Calculated properties

rock salt magnesia, Ti(Mg)-V(Mg), charge +1, spin 1/2, about Cs symmetry, nucleus: O with 6 Mg at 2.08 to 2.14 Å, 2.93 Å from the atom with the most spin
functional: HSE06 hybrid DFT
remark: HSE06, which gave the structure, may spread the hole too far
principal component of A(¹⁷O) with the smallest absolute value: 3.38 MHz
intermediate-magnitude principal value of the ¹⁷O hyperfine tensor: 3.41 MHz
largest-magnitude principal value of the ¹⁷O hyperfine tensor: -15.3 MHz
core spin-polarisation contribution to A_iso(¹⁷O): 5.07 MHz

polar orthorhombic hafnia [Pca21, No. 29], Al(Hf)-N(O), charge -1, spin 1/2, on the O site with 3 Hf at a mean 2.10 Å, about C1 symmetry, nucleus: O with 3 Hf at 2.02 to 2.10 Å, 2.9 Å from the atom with the most spin
functional: HSE06 hybrid DFT
remark: the electron may be partly the host's own
principal component of A(¹⁷O) with the smallest absolute value: -4.49 MHz
intermediate-magnitude principal value of the ¹⁷O hyperfine tensor: -4.56 MHz
largest-magnitude principal value of the ¹⁷O hyperfine tensor: -12.7 MHz
core spin-polarisation contribution to A_iso(¹⁷O): 1.95 MHz

monoclinic zirconium dioxide [P21/c, No. 14], Cl(O)-Nb(Zr), charge 0, spin 1, on the O site with 3 Zr at a mean 2.09 Å, about C1 symmetry, nucleus: O with 3 Zr at 2.14 to 2.29 Å and 1 Nb at 2.23 Å, 2.23 Å from the atom with the most spin
functional: HSE06 hybrid DFT
principal component of A(¹⁷O) with the smallest absolute value: 0.77 MHz
intermediate-magnitude principal value of the ¹⁷O hyperfine tensor: -2.17 MHz
largest-magnitude principal value of the ¹⁷O hyperfine tensor: 4.42 MHz
core spin-polarisation contribution to A_iso(¹⁷O): 1.05 MHz

β-gallium(III) oxide, Be(Ga)-In(Ga), charge +1, spin 1, on the Ga site with 4 O at a mean 1.84 Å and the Ga site with 6 O at a mean 2.00 Å, about C1 symmetry, nucleus: O with 1 Be at 1.73 Å and 2 Ga at 1.93 to 2.11 Å, 2.59 Å from the atom with the most spin
functional: HSE06 hybrid DFT
principal component of A(¹⁷O) with the smallest absolute value: 22.5 MHz
intermediate-magnitude principal value of the ¹⁷O hyperfine tensor: 22.9 MHz
largest-magnitude principal value of the ¹⁷O hyperfine tensor: -147 MHz
core spin-polarisation contribution to A_iso(¹⁷O): 49.0 MHz

α-Al2O3 [R-3c], Ca on Al's site next to Si on Al's site, charge +1, spin 1/2, about C1 symmetry, nucleus: O with 4 Al at 1.87 to 2.18 Å and 1 O at 2.12 Å, with the most spin
functional: HSE06 hybrid DFT
principal component of A(¹⁷O) with the smallest absolute value: 21.6 MHz
intermediate-magnitude principal value of the ¹⁷O hyperfine tensor: 21.8 MHz
largest-magnitude principal value of the ¹⁷O hyperfine tensor: -224 MHz
core spin-polarisation contribution to A_iso(¹⁷O): 68.9 MHz

ordered Hf0.5Zr0.5O2 [Pc, No. 7], Mg(Hf)-W(Hf), polar orthorhombic phase, Hf and Zr in alternate (001) planes, charge -1, spin 1/2, about C1 symmetry, nucleus: O with 1 W at 1.95 Å, 1 Zr at 2.21 Å and 1 Hf at 2.24 Å, 1.95 Å from the atom with the most spin
functional: HSE06 hybrid DFT
principal component of A(¹⁷O) with the smallest absolute value: 7.85 MHz
intermediate-magnitude principal value of the ¹⁷O hyperfine tensor: 10.1 MHz
largest-magnitude principal value of the ¹⁷O hyperfine tensor: -17.9 MHz
core spin-polarisation contribution to A_iso(¹⁷O): 4.85 MHz

cubic Y2O3 [Ia-3], Si on Y's site next to interstitial H, charge +1, spin 1/2, on the Y site with 6 O at a mean 2.28 Å, about C1 symmetry, nucleus: O with 1 Si at 1.67 Å and 3 Y at 2.34 to 2.63 Å, 1.67 Å from the atom with the most spin
functional: HSE06 hybrid DFT
remark: this charge is never the stable one
principal component of A(¹⁷O) with the smallest absolute value: -52.5 MHz
intermediate-magnitude principal value of the ¹⁷O hyperfine tensor: -53.3 MHz
largest-magnitude principal value of the ¹⁷O hyperfine tensor: -89.9 MHz
core spin-polarisation contribution to A_iso(¹⁷O): 9.01 MHz

tetragonal germania, Tc(Ge) defect, charge +1, spin 1, about C2h symmetry, nucleus: O with 1 Tc at 1.91 Å and 2 Ge at 1.91 Å, 1.91 Å from the atom with the most spin, mean of 2 alike
functional: HSE06 hybrid DFT
remark: the ground state is unsure
principal component of A(¹⁷O) with the smallest absolute value: -1.61 MHz
intermediate-magnitude principal value of the ¹⁷O hyperfine tensor: 3.09 MHz
largest-magnitude principal value of the ¹⁷O hyperfine tensor: 9.03 MHz
core spin-polarisation contribution to A_iso(¹⁷O): -1.16 MHz

hafnon (hafnium orthosilicate), Cu(Hf) defect, charge -1, spin 1, about C2v symmetry, nucleus: O with 1 Si at 1.63 Å, 1 Cu at 2.00 Å and 1 Hf at 2.14 Å, 2.0 Å from the atom with the most spin, mean of 2 alike
functional: HSE06 hybrid DFT
principal component of A(¹⁷O) with the smallest absolute value: -8.96 MHz
intermediate-magnitude principal value of the ¹⁷O hyperfine tensor: -9.35 MHz
largest-magnitude principal value of the ¹⁷O hyperfine tensor: -72.0 MHz
core spin-polarisation contribution to A_iso(¹⁷O): 16.9 MHz

ZrSiO4 [I41/amd], Al on Si's site next to Al on Si's site, charge -1, spin 1/2, about Cs symmetry, nucleus: O with 1 Al at 1.73 Å and 2 Zr at 2.05 to 2.20 Å, 2.78 Å from the atom with the most spin, mean of 2 alike
functional: HSE06 hybrid DFT
remark: this charge is never the stable one
principal component of A(¹⁷O) with the smallest absolute value: 1.64 MHz
intermediate-magnitude principal value of the ¹⁷O hyperfine tensor: 1.91 MHz
largest-magnitude principal value of the ¹⁷O hyperfine tensor: -16.5 MHz
core spin-polarisation contribution to A_iso(¹⁷O): 4.96 MHz